With MACE-MPA-0 (machine-learned potential), we obtain for SnCoPt in C2/m a formation energy of -0.13 eV/atom. Calculations on RuMo in R-3m (on the lattice of MoAg) with HSE06 hybrid DFT yield a calculated band gap of 0.00 eV. Measurements on unstrained Mo0.5Ru0.5 (alloy) find a band gap of 0 eV (a metal, no gap). Calculations on BiBa5PO2 in Cm with r2SCAN meta-GGA yield a formation energy of -1.88 eV/atom. With r2SCAN meta-GGA, we obtain for epsilon-Co in P4132 (-4.5% biaxial strain in the (110) plane) a density of states within about 0.4 eV of the Fermi level of 0.879 states/eV per atom, a spin polarisation near the Fermi level of -71.21 %, a largest spin moment on one atom of 1.955 μB, an energy relative to the unstrained cell of 52.42 meV/atom and a mean in-plane stress, positive in tension of -17.22 GPa. In the lab, unstrained Co (phase not stated) shows an ordered moment of 1.71 μB (for Co, spin moment, 3d plus 4s, neutron diffraction). Calculations on ReTiS4 in P-3m1 with r2SCAN+D3(BJ) yield a formation energy of -0.92 eV/atom. With HSE06 hybrid DFT, we obtain for V7Ge in Pm-3 a volume of 13.1 Å³/atom. With MVS, we obtain for PtS2 in P63mc (on the lattice of PbS2) a calculated smallest direct gap of 1.218 eV. With PET-OMat-S+D3(BJ) (machine-learned potential), we obtain for Cu2BeGeS4 in I-4 (-1% biaxial strain in the (001) plane) an energy relative to the unstrained cell of 1.244 meV/atom and a mean in-plane stress, positive in tension of -1.201 GPa. Calculations on Pb2Ir in C2/m with MACE-MPA-0 (machine-learned potential) (remark: without LO-TO splitting) yield a highest zone-center phonon frequency of 118 cm-1. With EAM (force field), we obtain for Au4Pd2Ti in C2/m a lowest optical phonon at the zone centre (negative if imaginary) of 64.61 cm⁻¹. With DFT-LDA, we obtain for 2H delafossite AlAgO2 (+2.4% biaxial strain in the (11-20) plane) an onset of strong absorption (10 per μm) of 2.815 eV, a reflectance at 589 nm of 21.89 %, a refractive index at 589 nm of 2.758, an extinction coefficient at 589 nm of 0.000, a refractive index at 193 nm of 0.926 and an extinction coefficient at 193 nm of 0.761. With PET-OMat-S (machine-learned potential), we obtain for RuNiGe2 in P21/m a formation energy of -0.15 eV/atom. With r2SCAN meta-GGA, we obtain for Ti2CuSb3 in P-4m2 (+5.4% shear strain between [100] and [001]) a mean distance to the nearest neighbour of 2.768 Å, a shortest distance from Sb to its first shell of neighbours of 2.667 Å and a longest distance from Sb to its first shell of neighbours of 3.005 Å. Calculations on Cu5Ag3 in P2/m (+3% biaxial strain in the (001) plane) with MS2 (remark: doubtful: the k-mesh, or the interpolation on it, may be too coarse) yield a density of states within about 0.2 eV of the Fermi level of 0.301 states/eV per atom. With DFT (PBEsol), we obtain for Zn3Pb4Se7 in R3m (at 2 GPa) a lattice constant a of 3.987 Å, a lattice constant c of 70.28 Å, a density of 8.125 g/cm³, a mean distance to the nearest neighbour of 2.799 Å, a shortest distance from Pb to its first shell of neighbours of 2.965 Å and a longest distance from Pb to its first shell of neighbours of 3.004 Å. Calculations on InNi2U2 in P4/mbm (+2.4% biaxial strain in the (001) plane, other dimensions held) with DFT-LDA yield a density of states within about 0.2 eV of the Fermi level of 2.552 states/eV per atom, a spin polarisation near the Fermi level of 70.67 % and a largest spin moment on one atom of 0.990 μB.